| crystal | symmetry | system | theory | calculated smallest direct gap [eV] | experimental value |
|---|---|---|---|---|---|
| CuPt-ordered InGaP2 | R3m | (11-20) surface, 8.0 Å film | HSE06@PBE | 2.249 | bulk Ga0.5In0.5P (CuPt-ordered, R3m): band gap = 1.85 eV (298 K, ordered alloy, smallest gap observed) |
| zinc-blende MgSe | F-43m | (110) surface, 8.4 Å film | HSE06@PBE | 3.741 | bulk MgSe (zinc blende, F-43m): band gap = 4.05 eV (300 K) |